DFT results

- the gas-phase reaction AlH2Br → AlBr + H2: r2SCAN+rVV10//PBE0-D3(BJ) (remark: the same calculation in ωB97M-V missed its lab check on main-group barriers) Eyring activation enthalpy at 298 K (single step) 288.7 kJ/mol
- the gas-phase dissociative electron attachment e⁻ + InF3(thf) → InF2(thf) + F⁻, thf: tetrahydrofuran: ωB97M-V//ωB97X-D3(BJ) (remark: not checked against measurements) thermochemical threshold E_th(0 K) 1.40 eV
- CO adlayer on the Al/Sc-terminated Al3Sc(111) surface, 1.16 nm² surface supercell: rev-vdW-DF2 (remark: the surface itself rearranges; at best metastable in rev-vdW-DF2; lies above a mixture of thinner and denser layers in rev-vdW-DF2) work function for an areal density of 11.2 adsorbates per nm² 5.63 eV
- gas-phase dissociation GeH(SiH3)⁺ (rearranged) → GeH + SiH3⁺: ωB97M-V//ωB97X-D3(BJ) (remark: not checked against measurements) dissociation energy (T = 0 K) 2.49 eV
- α-cristobalite SiO2(101) surface with a single-silanol density of 4.9 nm⁻², full inhibitor layer of (dimethylamino)trimethylsilane (bound by SiMe3(NMe2) + H* → SiC3H9* + C2H7N), 1.63 nm² supercell, coverage of 2.5 molecules/nm²: ωB97M-V//r2SCAN+rVV10 (remark: r2SCAN+rVV10 missed its lab check on layers' densities and losses) average reaction energy per molecule -1.02 eV, re-adsorption reaction energy of the least strongly bound molecule -1.02 eV
- Hf2Si2O5N2 in the amorphous state, reaction Si-O + H2O → Si-OH + H-O of one molecule with one Si-O bond, at one 1.62 Å bond selected for low transition-state and product energies, attacked Si coordinated by 3 O and 1 N, leaving O by 2 Si, Si–O–Si angle 132°: r2SCAN+rVV10 (remark: not checked against measurements; a learned potential made the glass; other bonds change too; the search is unsure in glasses with a metal; includes a lasting rearrangement of the glass) pre-reactive complex energy relative to the separated reactants (free molecule and empty glass) -1.50 eV
- silicon, nitrogen interstitial defect (N_i), charge state +1, free-carrier scattering neglected: PBEsol (partly with r2SCAN force constants) + T-matrix and Boltzmann transport (remark: the same calculation in r2SCAN missed its lab check on dopants that give free carriers; rough, as it's largely extrapolated to long waves; from a small supercell, whose images affect the defect strongly; rough, as an atom is too loosely held to be harmonic) κ_ph (T = 300 K, n_def = 1 × 10²¹ cm⁻³) 20.1 W/m·K
- bare tungsten(110), MoOF4 adsorbed on a full inhibitor layer of bis(dimethylamino)dimethylsilane (bound by SiMe2(NMe2)2 → SiC4H12N* + C2H6N*; 1.3 per nm²), 1.48 nm² surface unit cell: transition-state theory on rev-vdW-DF2//r2SCAN+rVV10 (remark: not checked against measurements; with estimated vibrations) Arrhenius activation energy of molecular desorption at 400 °C 1.11 eV, log10 of the rate coefficient for molecular desorption in s⁻¹ at 250 °C 6.9, log10 of the rate coefficient for molecular desorption in s⁻¹ at 400 °C 9.3, log10 of the rate coefficient for molecular desorption in s⁻¹ at 550 °C 10.8
- orthorhombic Y3Pt2Ga9 in Immm, #71, structure optimized with r2SCAN, axes chosen so that c > b > a: GGA-PBEsol mean Fermi velocity v_F 6.28 ×10⁵ m/s
- cyclo[CH(SiCl3)CHCHCHCH](a) → cyclo[CH(SiCl2)CHCHCHCH](a) + Cl(a) step on a Mo3Si(110) slab with Si termination: harmonic transition-state theory on rev-vdW-DF2 (remark: this method missed its lab check on barriers; DFT didn't follow the whole path) log10(k_f/s⁻¹) at 200 °C 6.1, log10(k_f/s⁻¹) at 300 °C 7.3, log10(k_f/s⁻¹) at 400 °C 8.3, log10 of the reverse rate constant in s⁻¹ at 300 °C, per site at unit coverages -5.7, log10 γ at 300 °C, γ = reaction probability per gas-surface collision -4.1
- amorphous Al2O3 with 7.2 OH/nm², reaction Mo(cht)(CO)3 → Mo(cht)(CO)2* + CO (Mo(cht)(CO)3 = tricarbonyl(cycloheptatriene)molybdenum) at a full inhibitor layer of acetic acid (bound by AcOH + OH* → C2H3O2* + H2O; 5.4 per nm²), less one molecule per cell,, 1.11 nm² surface unit cell: ωB97M-V//r2SCAN+rVV10 (remark: not checked against measurements; a spectator ligand has slipped on or left its metal; one patch of a glass that a learned potential made; the reference layer relaxed to a lower form; the slab has a lower form) E_TS relative to the separated reactants 1.44 eV, activation barrier from the adsorbed state 2.42 eV, ΔE‡ shift of the TS level by the inhibitor (inhibited − uninhibited, best site on each) 1.26 eV, reaction energy from the separated reactants to the adsorbed products 1.30 eV, overall energy change of reaction from isolated reactants to isolated products 1.25 eV
- SiH2CH2CHCH2(ads) → CH2CHCH2(ads) + SiH2(ads) on RhSi(011) with Si termination, MnP structure type, axes b < a < c: harmonic transition-state theory on optB88-vdW//rev-vdW-DF2 (remark: the same calculation in rev-vdW-DF2 missed its lab check on barriers; no saddle, as the path falls straight to the products) log10(k_f/s⁻¹) at 200 °C 10.3, log10(k_f/s⁻¹) at 300 °C 11.0, log10(k_f/s⁻¹) at 400 °C 11.5, log10 of the reverse rate constant in s⁻¹ at 300 °C, per site at unit coverages 9.5
- [Si(C4H4O6)(OH)3]⁻ = [Si(C4H3O6)(OH)3]²⁻ + H⁺ (aqueous), ligand, in any protonation state: L-tartrate: LC-ωPBE-D3(BJ)/SMD//B3LYP-D4 with no outer waters and a literature proton hydration energy (remark: the same calculation in ωB97M-V/SMD missed its lab check; the method's mean absolute error on like measurements is 4.1 log units) acid ionization constant (pK_a) at 25 °C 5.4
- H interstitial in amorphous Ga-Zn-O (Ga:Zn = 1:1): DD-PBE0 (remark: a learned potential made the glass; not checked against measurements; in r2SCAN it would probably ionise first at some sites) site-to-site standard deviation of the lowest H hopping barrier, metal-to-metal hops, q = -1 0.44 eV
- aqueous cleavage of the Si-H bond of Si(SiH3)(PH2)(OH)-H (a cluster model of silicon with phosphorus) by water, 3 additional explicit water molecules, pure water, associative mechanism: PBE0-D3(BJ)/SMD//B3LYP-D4 (remark: this method missed its lab check; in ωB97M-V/SMD it lies below a neighboring minimum, so is no barrier from that side) G_rel of the 1st TS (Si–O formation with 2-fold H transfer, 25 °C, separated reactants as reference) 71.2 kJ/mol
- solute Ti at the Mo(110)/bcc-Ta(110) CSL heterointerface, areal solute density 1/0.63 nm⁻², commensurate 9:8 surface cells, θ = 19.5°, ε(Ta) = 1.1%, 1.1%: GGA-PBEsol (remark: the same calculation in r2SCAN missed its lab check; an idealized interface, with no sites tried inside the Ta; an atom of the conductor has entered the other material) Rice-Wang ΔW_sep per solute, solute retained on the cleaved Ta surface (< 0 embrittling) 1.46 eV
- cubic copper in Fm-3m, #225, vanadium at a substitutional copper site at the extrinsic stacking fault on the (111) plane: r²SCAN magnetic moment of the vanadium atom on the lattice site closest to the fault 2.00 μ_B, local magnetic moment on V in the bulk-like region away from the fault 2.00 μ_B
- water-solvated [Ca(C6H4O2)(H2O)6] complex, capped octahedral, singlet, ligand bound by 1 phenolic O; ligand, in any protonation state: catecholate: B3LYP-D4/C-PCM with no outer waters bond length from Ca to the ligand's phenolic O 2.274 Å, distance from Ca to the nearest coordinated water oxygen 2.415 Å, longest Ca–OH2 bond length 2.612 Å
- gallium phosphide, gallium monovacancy (VGa), most favourable atomic arrangement for each defect charge: HSE (remark: not checked against measurements) (2-/3-) CTL above the VBM 1.12 eV, shift per unit pressure of the (-2/-3) defect level measured from the valence band edge, E_T − E_V -8 meV/GPa, pressure coefficient of E_C − ε(-2/-3) -12 meV/GPa
- B-substituted wurtzite Al0.67Sc0.33N (8.33% cation-site substitution), (0001)-oriented film at +3% biaxial strain, single Al28Sc16B4N48 special quasirandom structure: r2SCAN+rVV10 density ρ 3.324 g/cm^3, effective polar phonon frequency perpendicular to c 576 cm^-1, effective polar phonon frequency (∥ c) 407 cm^-1
- P21/c monoclinic phase of Hf0.5Zr0.5O2 with Y dopants at 12.5% of cation sites and charge-neutralizing O vacancies at 3.12% of sites, film constrained in plane to the (001) net of the polar phase, biaxially strained by 0%, own lowest-energy orientation, alloy modeled by one Hf14Zr14Y4O62 SQS: r2SCAN+rVV10 V per cation 35.06 Å^3, σ_∥ (mean in-plane stress, tensile positive) -1.3 GPa
- amorphous InGaZnO4 of low density (5.53 g/cm³), O atom (bonded to 1 In and 2 Ga; 2.83 Å from the defect) at interstitial H (charge -1; as H on metal; nearest metals In at 2.0 Å, In at 2.0 Å, Zn at 2.4 Å, Zn at 2.9 Å and In at 3.1 Å): HSE06 on r2SCAN geometries (remark: such values missed their lab check; a learned potential made the glass; usually not the lowest form at this charge) ¹⁷O C_Q 5.99 MHz
- Ru(0001) with 1.0×10¹⁴ cm⁻² F adsorbed on the terrace, etch step *Ru + *F → RuF(g) (the Ru is an adatom, and takes F from the terrace), surface unit cell of 1.01 nm²: r2SCAN+rVV10 (remark: not checked against measurements; its electronic state is in doubt; the open-shell product is less sure) desorption energy of the gaseous product from its lowest adsorbed form found 5.82 eV
- non-crystalline In-Ga oxide of metal composition In:Ga = 2:1, O atom (bonded to 3 In and 1 Ga; 2.72 Å from the defect) at an O vacancy holding two H (charge 0; as two H on metals; the missing O was bonded to 4 In; nearest metals In at 2.1 Å, In at 2.2 Å, In at 2.6 Å, In at 2.6 Å and In at 3.5 Å): r²SCAN (remark: such values missed their lab check; a learned potential made the glass) ¹⁷O C_Q -2.02 MHz, η_Q 0.79
- amorphous Ta2O5 with 4.7 OH/nm², reaction C2H3O2* + H2 → AcOH + H* at a full inhibitor layer of acetic acid (bound by AcOH + OH* → C2H3O2* + H2O; 3.9 per nm²), 1.27 nm² surface unit cell: ωB97M-V//r2SCAN+rVV10 (remark: r2SCAN+rVV10 missed its lab check on layers' densities and losses; one patch of a glass that a learned potential made; the reference surface relaxed to a lower form; the slab has a lower form) activation barrier from the adsorbed state 0.98 eV, E_TS relative to the separated reactants 0.87 eV, reaction energy from the separated reactants to the adsorbed products 0.80 eV, overall energy change of reaction from isolated reactants to isolated products 1.86 eV, product desorption energy 1.06 eV
- single Ta atom on S-deficient freestanding monolayer 1T-TiS2, one S atom removed from the top surface, adsorbed from above, 47-atom sheet supercell: r2SCAN+rVV10 work function of the atom-bearing side 4.91 eV
- monoclinic HfO2 in P21/c, interstitial Ta, net spin 1 μB at charge +4 and 0 μB at charge +3: HSE (remark: the spin is unsure; an unsure charge correction) configuration coordinate displacement ΔQ for the +4/+3 transition 1.85 amu^½ Å, maximum atomic displacement between charge states +4 and +3 0.09 Å
- Si2N2O in Cmc21, F on O's site next to interstitial H, charge -2: r²SCAN (remark: such values missed their lab check; the frozen core may make Si's shifts 10 to 20% too large) initial-state Si 2p core-level shift ΔE_B with respect to the perfect crystal for the atom at 1.0 Å from the defect centre -2.07 eV, initial-state Si 2p core-level shift ΔE_B with respect to the perfect crystal for the atom at 1.9 Å from the defect centre -2.22 eV, Si 2p binding-energy shift from the defect-free crystal in the initial-state approximation (average of 2 atoms 3.2 Å from the defect center) -1.48 eV, initial-state Si 2p core-level shift ΔE_B with respect to the perfect crystal for the atom at 3.3 Å from the defect centre -1.51 eV
- Ti in P63/mmc, Ag migration by the vacancy mechanism, on Ti's site, paired with a vacancy of Ti: PBEsol on r2SCAN geometries (remark: the same calculation in r2SCAN missed its lab check on differences between solutes) activation energy for diffusion including vacancy formation, thermal equilibrium vacancies 2.81 eV, E_a for diffusion at constant c_v 0.60 eV
- F-doped SnO2 (P42/mnm, 3.12% of O sites substituted, 1.7×10²¹ cm⁻³), periodically repeated neutral dopants, lattice constants fixed at the undoped r2SCAN values, no SOC: LAK on r2SCAN geometries (remark: the same calculation in HSE06 missed its lab check) optical effective mass along the c axis (undoped host, rigid bands, same electron concentration) 0.397 m_0, in-plane (⊥ c) electron optical mass for the rigid-band host at equal carrier concentration 0.489 m_0
- aqueous Ga-P scission with HF as the etching species (Ga(OH)2(H2O)-PH2 cluster for GaP), 2 additional explicit waters, etchant concentration 1 mol/L, via initial coordination of the entering group to the metal: PBE0-D3(BJ)/SMD//B3LYP-D4 (remark: this method missed its lab check; the change with temperature is unreliable; the metal has fewer neighbors than in many solids, so may react far more easily than its film; the metal may hold too few waters; ωB97M-V's barriers on metals are below measured ones) log10(k_Eyring/s⁻¹) per bond at 80 °C with 1 mol/L etchant 4.3
- bare Rh(111), reaction O2 → O* + O* (dissociative adsorption), 0.99 nm² cell: RPBE//r2SCAN+rVV10 (remark: r2SCAN+rVV10 missed its lab check on barriers; its electronic state is in doubt; r2SCAN+rVV10's magnetism here may be an artefact) activation energy from the adsorbed state 0.12 eV, E_TS relative to separated reactants -0.77 eV, activation energy of the reverse reaction 2.59 eV